Relaxed structures from a DFT study of Nb at the Σ3 (112)[1-10] symmetric tilt grain boundary in fcc Cu

They can include metastable forms and reference structures, such as a clean host or a free molecule. Learned potentials proposed many of the starting structures, and made any amorphous part.

A periodic cell (Cu231Nb), relaxed in r2SCAN with the first 20 atoms held:
232
Lattice="5.0567 6.1932 0 -5.0567 6.1932 0 0 0 42.5377" pbc="T T T"
Cu 0 0.061 0.922
Cu -1.264 4.151 0.874
Cu 1.264 4.15 0.874
Cu -2.528 6.254 0.922
Cu 0 6.254 0.922
Cu 2.528 6.254 0.922
Cu -1.264 10.344 0.874
Cu 1.264 10.344 0.874
Cu -2.529 3.63 40.982
Cu 0 3.63 40.982
Cu 2.529 3.63 40.982
Cu 0 9.823 40.982
Cu -3.793 5.758 41.424
Cu -1.264 5.758 41.424
Cu 1.264 5.758 41.424
Cu 3.793 5.758 41.424
Cu -1.264 1.926 42.401
Cu 1.264 1.926 42.401
Cu -1.264 8.119 42.401
Cu 1.264 8.119 42.401
Cu 0.002 2.329 2.023
Cu -2.527 8.522 2.021
Cu 0.001 8.523 2.023
Cu 2.53 8.522 2.023
Cu -3.791 6.581 2.958
Cu -1.263 6.582 2.958
Cu 1.266 6.582 2.957
Cu 3.794 6.582 2.956
Cu -2.525 4.497 3.229
Cu 0.003 4.497 3.233
Cu 2.531 4.497 3.231
Cu 0.003 10.69 3.233
Cu -1.262 2.537 4.206
Cu 1.268 2.537 4.206
Cu -1.263 8.73 4.206
Cu 1.267 8.731 4.207
Cu 0.001 0.49 5.028
Cu -2.527 6.683 5.03
Cu 0.002 6.683 5.028
Cu 2.53 6.683 5.028
Cu -1.265 4.619 5.548
Cu 1.265 4.619 5.548
Cu -1.264 10.812 5.549
Cu 1.266 10.812 5.548
Cu 0.001 2.586 6.39
Cu -2.528 8.779 6.394
Cu 0 8.778 6.39
Cu 2.529 8.779 6.393
Cu -3.794 6.709 7.152
Cu -1.264 6.708 7.152
Cu 1.264 6.708 7.153
Cu 3.791 6.709 7.153
Cu -2.531 4.648 7.795
Cu -0.003 4.649 7.792
Cu 2.526 4.649 7.794
Cu -0.002 10.842 7.792
Cu -1.265 2.596 8.574
Cu 1.261 2.596 8.577
Cu -1.266 8.789 8.577
Cu 1.26 8.789 8.574
Cu -0.004 0.529 9.314
Cu -2.532 6.721 9.31
Cu -0.003 6.722 9.314
Cu 2.525 6.723 9.315
Cu -3.798 4.662 10.006
Cu -1.268 4.662 10.005
Cu 1.259 4.663 10.003
Cu 3.788 4.663 10.003
Cu -0.005 2.605 10.764
Cu -2.533 8.796 10.761
Cu -0.005 8.798 10.764
Cu 2.524 8.797 10.754
Cu -3.798 6.735 11.489
Cu -1.27 6.735 11.489
Cu 1.259 6.735 11.493
Cu 3.787 6.734 11.492
Cu -2.535 4.673 12.196
Cu -0.004 4.673 12.201
Cu 2.521 4.671 12.196
Cu -0.009 10.866 12.201
Cu -1.277 2.612 12.946
Cu 1.263 8.806 12.947
Cu 1.256 2.613 12.952
Cu -1.271 8.806 12.952
Cu -0.01 0.552 13.673
Cu -2.537 6.745 13.668
Cu -0.006 6.745 13.673
Cu 2.52 6.738 13.676
Cu -3.801 4.682 14.379
Cu -1.274 4.682 14.379
Cu 1.258 4.682 14.393
Cu 3.781 4.681 14.394
Cu -0.019 2.625 15.141
Cu -2.538 8.813 15.144
Cu 0 8.818 15.141
Cu 2.519 8.803 15.148
Cu -3.802 6.758 15.848
Cu -1.276 6.757 15.847
Cu 1.25 6.758 15.863
Cu 3.786 6.758 15.864
Cu -2.54 4.671 16.544
Cu -0.022 4.697 16.562
Cu 2.517 4.698 16.577
Cu 0 10.89 16.562
Cu 1.248 2.64 17.344
Cu -1.27 8.833 17.343
Cu -1.281 2.623 17.376
Cu 1.259 8.816 17.375
Cu 0.001 0.601 18.031
Cu -2.54 6.727 18.015
Cu -0.025 6.793 18.031
Cu 2.516 6.768 18.036
Cu -3.79 4.659 18.728
Cu -1.29 4.66 18.728
Cu 1.218 4.707 18.732
Cu 3.814 4.708 18.731
Cu -0.064 2.657 19.715
Nb -2.538 8.792 19.73
Cu 2.519 8.838 19.699
Cu 0.043 8.851 19.71
Cu -3.861 6.628 20.173
Cu -1.217 6.63 20.173
Cu 1.265 6.723 20.177
Cu 3.768 6.722 20.177
Cu -1.29 4.337 21.157
Cu 1.213 4.399 21.154
Cu 1.265 10.528 21.158
Cu -1.236 10.591 21.155
Cu 1.235 2.141 22.148
Cu -0.008 0.044 22.245
Cu -1.289 2.124 22.17
Cu -2.542 6.232 22.209
Cu -0.018 6.234 22.244
Cu 2.515 6.221 22.224
Cu -1.264 8.332 22.152
Cu 1.258 8.316 22.172
Cu 2.514 3.948 23.296
Cu -2.543 3.956 23.323
Cu -0.025 3.952 23.32
Cu -0.004 10.146 23.321
Cu -3.804 5.892 24.262
Cu -1.282 5.892 24.262
Cu 1.249 5.886 24.258
Cu 3.778 5.887 24.258
Cu -0.017 1.786 24.531
Cu -2.544 7.976 24.521
Cu -0.014 7.979 24.533
Cu 2.512 7.976 24.532
Cu -1.279 3.742 25.508
Cu 1.252 3.742 25.497
Cu -1.283 9.936 25.497
Cu 1.248 9.935 25.509
Cu -2.543 5.788 26.332
Cu -0.014 5.79 26.331
Cu 2.514 5.797 26.325
Cu -0.016 11.983 26.331
Cu 1.251 1.663 26.846
Cu -1.278 7.856 26.847
Cu -1.277 1.662 26.851
Cu 1.251 7.855 26.851
Cu -2.542 3.693 27.693
Cu -0.011 3.695 27.688
Cu 2.515 3.697 27.686
Cu -0.016 9.888 27.688
Cu -3.804 5.767 28.454
Cu -1.277 5.767 28.454
Cu 1.254 5.766 28.451
Cu 3.778 5.766 28.45
Cu -0.011 1.634 29.092
Cu -2.539 7.83 29.093
Cu -0.01 7.828 29.093
Cu 2.518 7.826 29.097
Cu -1.274 3.689 29.874
Cu 1.253 3.688 29.874
Cu -1.275 9.882 29.874
Cu 1.253 9.882 29.874
Cu -2.538 5.757 30.615
Cu -0.008 5.757 30.611
Cu 2.519 5.755 30.614
Cu -0.011 11.95 30.611
Cu -1.272 1.625 31.305
Cu 1.256 1.625 31.303
Cu -1.272 7.818 31.303
Cu 1.256 7.818 31.305
Cu -2.537 3.685 32.06
Cu -0.007 3.685 32.061
Cu 2.521 3.684 32.061
Cu -0.008 9.879 32.061
Cu -3.801 5.748 32.789
Cu -1.269 5.748 32.789
Cu 1.257 5.749 32.79
Cu 3.785 5.748 32.789
Cu -0.006 1.619 33.497
Cu -2.534 7.811 33.496
Cu -0.006 7.813 33.497
Cu 2.522 7.812 33.498
Cu -1.27 3.68 34.253
Cu 1.259 3.68 34.253
Cu -1.27 9.873 34.253
Cu 1.259 9.873 34.252
Cu -2.533 5.741 34.967
Cu -0.004 5.743 34.97
Cu 2.524 5.742 34.97
Cu -0.005 11.935 34.97
Cu -1.268 1.614 35.681
Cu 1.261 1.615 35.681
Cu -1.268 7.808 35.681
Cu 1.261 7.808 35.681
Cu -2.532 3.676 36.456
Cu -0.003 3.676 36.456
Cu 2.525 3.676 36.457
Cu -0.003 9.869 36.456
Cu -3.794 5.733 37.145
Cu -1.267 5.734 37.145
Cu 1.262 5.734 37.147
Cu 3.79 5.733 37.147
Cu -0.001 1.611 37.854
Cu -2.53 7.804 37.854
Cu -0.002 7.804 37.854
Cu 2.527 7.804 37.854
Cu -1.265 3.67 38.681
Cu 1.263 3.67 38.681
Cu -1.265 9.863 38.681
Cu 1.263 9.863 38.681
Cu -2.529 5.722 39.307
Cu -0.001 5.722 39.306
Cu 2.528 5.721 39.308
Cu 0 11.915 39.306
Cu -1.263 1.607 40.013
Cu 1.265 1.607 40.014
Cu -1.263 7.8 40.014
Cu 1.265 7.8 40.013

A periodic cell (Cu231Nb), relaxed in r2SCAN with the first 20 atoms held:
232
Lattice="5.0567 6.1932 0 -5.0567 6.1932 0 0 0 42.5377" pbc="T T T"
Cu 0 0.061 0.922
Cu -1.264 4.151 0.874
Cu 1.264 4.15 0.874
Cu -2.528 6.254 0.922
Cu 0 6.254 0.922
Cu 2.528 6.254 0.922
Cu -1.264 10.344 0.874
Cu 1.264 10.344 0.874
Cu -2.529 3.63 40.982
Cu 0 3.63 40.982
Cu 2.529 3.63 40.982
Cu 0 9.823 40.982
Cu -3.793 5.758 41.424
Cu -1.264 5.758 41.424
Cu 1.264 5.758 41.424
Cu 3.793 5.758 41.424
Cu -1.264 1.926 42.401
Cu 1.264 1.926 42.401
Cu -1.264 8.119 42.401
Cu 1.264 8.119 42.401
Cu 0.001 2.321 2.022
Cu -2.527 8.515 2.021
Cu 0.001 8.515 2.021
Cu 2.53 8.515 2.021
Cu 3.794 6.563 2.949
Cu -3.791 6.563 2.95
Cu -1.263 6.563 2.951
Cu 1.265 6.563 2.95
Cu -2.526 4.477 3.241
Cu 0.003 4.477 3.241
Cu 2.531 4.477 3.242
Cu 0.003 10.671 3.242
Cu -1.262 2.504 4.204
Cu 1.266 2.504 4.204
Cu -1.262 8.698 4.204
Cu 1.266 8.698 4.204
Cu 0.001 0.444 5.019
Cu -2.527 6.637 5.02
Cu 0.001 6.637 5.02
Cu 2.53 6.637 5.019
Cu -1.264 4.573 5.553
Cu 1.264 4.572 5.554
Cu -1.264 10.766 5.553
Cu 1.265 10.766 5.554
Cu 0 2.531 6.387
Cu -2.528 8.724 6.387
Cu 0 8.724 6.387
Cu 2.529 8.724 6.387
Cu -3.794 6.648 7.144
Cu -1.266 6.649 7.145
Cu 1.263 6.648 7.144
Cu 3.791 6.649 7.145
Cu -2.53 4.585 7.793
Cu -0.004 4.586 7.793
Cu 2.525 4.585 7.791
Cu -0.003 10.779 7.792
Cu -1.267 2.527 8.569
Cu 1.261 2.526 8.567
Cu -1.267 8.721 8.569
Cu 1.261 8.719 8.567
Cu -0.004 0.456 9.304
Cu -2.533 6.649 9.303
Cu -0.003 6.649 9.303
Cu 2.524 6.648 9.304
Cu -1.269 4.585 10.001
Cu 1.259 4.585 9.997
Cu -1.269 10.779 9.998
Cu 1.259 10.778 9.996
Cu -0.005 2.522 10.75
Cu -2.533 8.715 10.752
Cu -0.005 8.715 10.752
Cu 2.523 8.715 10.75
Cu -3.798 6.646 11.478
Cu -1.27 6.646 11.476
Cu 1.258 6.646 11.478
Cu 3.787 6.648 11.479
Cu -2.536 4.58 12.191
Cu -0.006 4.58 12.192
Cu 2.521 4.582 12.189
Cu -0.007 10.775 12.189
Cu -1.272 2.517 12.937
Cu 1.256 2.516 12.938
Cu -1.272 8.709 12.938
Cu 1.257 8.709 12.937
Cu -0.009 0.451 13.657
Cu -2.537 6.643 13.655
Cu -0.009 6.643 13.655
Cu 2.521 6.644 13.657
Cu -1.273 4.577 14.376
Cu 1.255 4.577 14.376
Cu -1.273 10.767 14.373
Cu 1.255 10.77 14.376
Cu -0.012 2.512 15.132
Cu -2.541 8.705 15.128
Cu -0.007 8.704 15.129
Cu 2.52 8.705 15.133
Cu -3.805 6.645 15.83
Cu -1.275 6.642 15.828
Cu 1.255 6.645 15.831
Cu 3.782 6.629 15.835
Cu -2.543 4.57 16.557
Cu -0.008 4.57 16.556
Cu 2.508 4.57 16.556
Cu -0.002 10.763 16.556
Cu -1.276 2.482 17.321
Cu 1.256 2.512 17.345
Cu -1.276 8.698 17.315
Cu 1.247 8.706 17.346
Cu -0.003 0.448 18.008
Cu -2.543 6.63 17.99
Cu -0.012 6.629 17.99
Cu 2.505 6.64 18.007
Cu -1.278 4.509 18.699
Cu -1.278 10.771 18.682
Cu 1.254 4.572 18.776
Cu 1.248 10.766 18.777
Cu -0.007 2.521 19.571
Cu -2.506 8.694 19.578
Cu -0.048 8.692 19.579
Cu 2.509 8.713 19.572
Cu -1.278 6.488 20.081
Cu 3.78 6.648 20.121
Cu -3.793 6.664 20.151
Cu 1.238 6.662 20.151
Cu -1.276 10.405 21.03
Cu -1.277 4.019 21.114
Cu 1.289 3.939 21.169
Cu 1.214 10.131 21.171
Cu -2.574 5.878 22.064
Cu 0.017 5.88 22.064
Cu 2.514 5.969 22.082
Cu -0.015 12.163 22.082
Nb -1.282 8.125 22.156
Cu -1.28 1.876 22.362
Cu 1.204 1.829 22.491
Cu 1.293 8.022 22.491
Cu -2.528 3.827 23.364
Cu -0.029 3.828 23.363
Cu 2.498 3.888 23.365
Cu 0.002 10.08 23.365
Cu -1.279 5.923 24.144
Cu -3.793 5.939 24.171
Cu 1.236 5.938 24.171
Cu 3.778 5.933 24.162
Cu -0.027 1.788 24.75
Cu -2.534 8.002 24.715
Cu -0.022 8.001 24.717
Cu 2.526 7.981 24.75
Cu 1.244 3.836 25.545
Cu -1.278 10.036 25.539
Cu 1.257 10.03 25.545
Cu -1.278 3.834 25.555
Cu -2.536 5.902 26.294
Cu -0.018 5.901 26.295
Cu 2.51 5.896 26.292
Cu -0.008 12.09 26.292
Cu -1.276 7.955 26.948
Cu -1.276 1.755 26.97
Cu 1.252 1.763 26.959
Cu 1.253 7.957 26.96
Cu -2.541 3.813 27.726
Cu -0.01 3.812 27.725
Cu 2.52 3.81 27.721
Cu -0.015 10.003 27.72
Cu -3.804 5.873 28.456
Cu -1.275 5.873 28.457
Cu 1.254 5.873 28.456
Cu 3.781 5.869 28.454
Cu -0.01 1.735 29.162
Cu -2.537 7.928 29.154
Cu -0.011 7.929 29.155
Cu 2.52 7.929 29.161
Cu -1.273 3.789 29.901
Cu 1.257 3.79 29.901
Cu -1.274 9.982 29.907
Cu 1.253 9.983 29.901
Cu -2.536 5.847 30.631
Cu -0.009 5.846 30.631
Cu 2.52 5.847 30.628
Cu -0.009 12.04 30.628
Cu -1.272 1.709 31.348
Cu 1.258 1.711 31.342
Cu -1.272 7.903 31.344
Cu 1.255 7.904 31.342
Cu -2.535 3.764 32.083
Cu -0.008 3.765 32.083
Cu 2.52 3.765 32.086
Cu -0.007 9.959 32.086
Cu -3.799 5.821 32.806
Cu -1.27 5.82 32.812
Cu 1.258 5.821 32.807
Cu 3.786 5.821 32.807
Cu -0.004 1.686 33.523
Cu -2.534 7.879 33.523
Cu -0.005 7.88 33.523
Cu 2.522 7.879 33.524
Cu -1.269 3.741 34.272
Cu 1.258 3.742 34.273
Cu -1.269 9.934 34.273
Cu 1.261 9.935 34.273
Cu -2.534 5.797 34.986
Cu -0.002 5.797 34.986
Cu 2.525 5.797 34.985
Cu -0.005 11.99 34.985
Cu -1.268 1.664 35.697
Cu 1.261 1.664 35.699
Cu -1.267 7.857 35.697
Cu 1.261 7.857 35.698
Cu -2.53 3.718 36.472
Cu -0.003 3.718 36.472
Cu 2.525 3.718 36.471
Cu -0.003 9.911 36.471
Cu -3.795 5.77 37.157
Cu -1.266 5.77 37.154
Cu 1.263 5.77 37.157
Cu 3.791 5.77 37.157
Cu -0.001 1.641 37.863
Cu -2.529 7.834 37.863
Cu -0.002 7.834 37.863
Cu 2.527 7.835 37.863
Cu -1.265 3.691 38.693
Cu 1.264 3.691 38.691
Cu -1.265 9.885 38.691
Cu 1.264 9.884 38.691
Cu -2.528 5.739 39.31
Cu -0.001 5.739 39.31
Cu 2.528 5.739 39.311
Cu 0 11.932 39.311
Cu -1.263 1.616 40.016
Cu 1.265 1.616 40.016
Cu -1.263 7.809 40.017
Cu 1.265 7.809 40.016

A periodic cell (Cu231Nb), relaxed in r2SCAN with the first 20 atoms held:
232
Lattice="5.0567 6.1932 0 -5.0567 6.1932 0 0 0 42.5377" pbc="T T T"
Cu 0 0.061 0.922
Cu -1.264 4.151 0.874
Cu 1.264 4.15 0.874
Cu -2.528 6.254 0.922
Cu 0 6.254 0.922
Cu 2.528 6.254 0.922
Cu -1.264 10.344 0.874
Cu 1.264 10.344 0.874
Cu -2.529 3.63 40.982
Cu 0 3.63 40.982
Cu 2.529 3.63 40.982
Cu 0 9.823 40.982
Cu -3.793 5.758 41.424
Cu -1.264 5.758 41.424
Cu 1.264 5.758 41.424
Cu 3.793 5.758 41.424
Cu -1.264 1.926 42.401
Cu 1.264 1.926 42.401
Cu -1.264 8.119 42.401
Cu 1.264 8.119 42.401
Cu 0.001 2.327 2.023
Cu -2.527 8.521 2.023
Cu 0.001 8.521 2.022
Cu 2.53 8.521 2.022
Cu -3.79 6.577 2.955
Cu -1.263 6.577 2.955
Cu 1.265 6.577 2.955
Cu 3.795 6.577 2.955
Cu -2.525 4.492 3.235
Cu 0.003 4.492 3.236
Cu 2.532 4.492 3.236
Cu 0.003 10.685 3.235
Cu -1.262 2.528 4.206
Cu 1.267 2.529 4.207
Cu -1.261 8.722 4.207
Cu 1.267 8.722 4.206
Cu 0.002 0.477 5.026
Cu -2.527 6.67 5.027
Cu 0.002 6.67 5.027
Cu 2.53 6.67 5.025
Cu -1.263 4.606 5.551
Cu 1.265 4.606 5.553
Cu -1.263 10.8 5.553
Cu 1.265 10.799 5.551
Cu 0.001 2.57 6.391
Cu -2.527 8.763 6.391
Cu 0.001 8.764 6.391
Cu 2.529 8.763 6.391
Cu -3.793 6.692 7.152
Cu -1.264 6.691 7.152
Cu 1.264 6.691 7.151
Cu 3.792 6.692 7.151
Cu -2.53 4.631 7.794
Cu -0.002 4.63 7.796
Cu 2.527 4.631 7.794
Cu -0.001 10.824 7.796
Cu -1.266 2.576 8.575
Cu 1.262 2.576 8.575
Cu -1.266 8.769 8.575
Cu 1.263 8.769 8.575
Cu -0.003 0.508 9.312
Cu -2.531 6.702 9.313
Cu -0.003 6.701 9.312
Cu 2.526 6.702 9.312
Cu -1.27 4.64 10.004
Cu 1.26 4.64 10.003
Cu 3.788 4.64 10.003
Cu 1.261 10.833 10.004
Cu -0.004 2.58 10.76
Cu -2.533 8.774 10.761
Cu -0.004 8.773 10.76
Cu 2.525 8.773 10.761
Cu -3.798 6.71 11.488
Cu -1.268 6.71 11.489
Cu 1.26 6.709 11.489
Cu 3.788 6.71 11.489
Cu -2.535 4.646 12.199
Cu -0.006 4.645 12.194
Cu 2.522 4.646 12.197
Cu -0.006 10.838 12.194
Cu -1.27 2.584 12.952
Cu 1.258 2.584 12.953
Cu -1.27 8.777 12.953
Cu 1.258 8.777 12.953
Cu -0.008 0.521 13.669
Cu -2.536 6.714 13.667
Cu -0.007 6.714 13.669
Cu 2.521 6.715 13.671
Cu -1.271 4.649 14.381
Cu 1.254 4.65 14.379
Cu 3.786 4.65 14.38
Cu 1.255 10.842 14.381
Cu -0.01 2.586 15.154
Cu -2.537 8.781 15.153
Cu -0.007 8.779 15.155
Cu 2.52 8.782 15.155
Cu -3.802 6.722 15.844
Cu -1.274 6.723 15.844
Cu 1.255 6.723 15.849
Cu 3.783 6.723 15.849
Cu 2.518 4.653 16.549
Cu -2.539 4.653 16.555
Cu -0.013 4.65 16.555
Cu -0.007 10.844 16.555
Cu -1.277 2.592 17.382
Cu 1.252 2.593 17.372
Cu -1.274 8.786 17.373
Cu 1.256 8.785 17.382
Cu -0.008 0.538 18.006
Cu -2.54 6.737 18.005
Cu -0.014 6.732 18.006
Cu 2.518 6.736 18.014
Cu -1.279 4.65 18.721
Cu 1.252 4.658 18.705
Cu 3.782 4.658 18.706
Cu 1.256 10.843 18.721
Cu -0.009 2.626 19.67
Cu -2.54 8.835 19.663
Cu -0.016 8.819 19.671
Cu 2.517 8.826 19.695
Cu -3.796 6.675 20.124
Cu -1.285 6.676 20.125
Cu 1.244 6.703 20.128
Cu 3.79 6.702 20.129
Cu -1.271 4.328 21.119
Cu 1.241 4.368 21.085
Cu 1.247 10.52 21.119
Cu -1.264 10.56 21.086
Cu 1.259 2.122 22.004
Cu -1.283 8.313 22.009
Cu -1.271 2.105 22.102
Cu 1.246 8.298 22.102
Cu -0.004 0.007 22.187
Cu -2.541 6.181 22.194
Cu -0.02 6.199 22.187
Cu 2.517 6.227 22.158
Cu 2.516 3.979 23.213
Cu -2.541 3.884 23.279
Cu 0.026 3.851 23.28
Cu -0.051 10.044 23.281
Cu -3.851 5.755 24.209
Cu -1.233 5.757 24.208
Cu 1.264 5.85 24.208
Cu 3.766 5.85 24.208
Nb -2.546 7.931 24.452
Cu 2.513 7.942 24.511
Cu -0.068 1.726 24.562
Cu 0.037 7.919 24.561
Cu -1.287 3.709 25.508
Cu 1.228 3.771 25.506
Cu 1.26 9.901 25.509
Cu -1.255 9.964 25.506
Cu -2.542 5.799 26.297
Cu -0.023 5.832 26.306
Cu 2.514 5.819 26.3
Cu -0.004 12.026 26.306
Cu -1.288 1.678 26.886
Cu 1.246 1.697 26.888
Cu -1.273 7.889 26.888
Cu 1.26 7.87 26.885
Cu -2.541 3.721 27.704
Cu -0.02 3.733 27.692
Cu 2.516 3.737 27.684
Cu -0.005 9.927 27.692
Cu -3.802 5.8 28.446
Cu -1.278 5.8 28.446
Cu 1.247 5.797 28.439
Cu 3.785 5.797 28.439
Cu -0.017 1.668 29.119
Cu 2.517 7.85 29.119
Cu -2.539 7.858 29.108
Cu -0.005 7.861 29.118
Cu -1.274 3.721 29.88
Cu 1.257 3.719 29.873
Cu -1.277 9.912 29.873
Cu 1.254 9.915 29.88
Cu -2.538 5.786 30.613
Cu -0.009 5.785 30.613
Cu 2.519 5.781 30.609
Cu -0.01 11.979 30.612
Cu -1.276 1.652 31.319
Cu 1.256 1.652 31.311
Cu -1.273 7.845 31.312
Cu 1.259 7.846 31.319
Cu -2.536 3.711 32.063
Cu -0.006 3.711 32.062
Cu 2.52 3.71 32.068
Cu -0.01 9.905 32.062
Cu -3.799 5.772 32.792
Cu -1.272 5.771 32.792
Cu 1.258 5.772 32.789
Cu 3.785 5.772 32.789
Cu -0.005 1.641 33.5
Cu -2.534 7.833 33.503
Cu -0.007 7.834 33.5
Cu 2.522 7.833 33.508
Cu -1.27 3.699 34.255
Cu 1.258 3.7 34.258
Cu -1.269 9.893 34.258
Cu 1.259 9.893 34.254
Cu -2.533 5.759 34.975
Cu -0.004 5.76 34.97
Cu 2.524 5.76 34.97
Cu -0.005 11.953 34.97
Cu -1.266 1.63 35.685
Cu 1.26 1.631 35.684
Cu -1.268 7.824 35.684
Cu 1.259 7.824 35.685
Cu -2.532 3.689 36.458
Cu -0.004 3.69 36.46
Cu 2.525 3.69 36.459
Cu -0.002 9.884 36.46
Cu -3.796 5.746 37.148
Cu -1.265 5.745 37.148
Cu 1.263 5.745 37.147
Cu 3.79 5.746 37.147
Cu -0.001 1.621 37.857
Cu -2.53 7.814 37.855
Cu -0.002 7.814 37.857
Cu 2.527 7.814 37.855
Cu -1.266 3.677 38.684
Cu 1.263 3.677 38.683
Cu -1.265 9.87 38.683
Cu 1.264 9.87 38.684
Cu -2.529 5.727 39.306
Cu 0 5.727 39.308
Cu 2.528 5.727 39.308
Cu -0.001 11.92 39.308
Cu -1.264 1.61 40.014
Cu 1.266 1.61 40.014
Cu -1.264 7.803 40.014
Cu 1.265 7.803 40.014
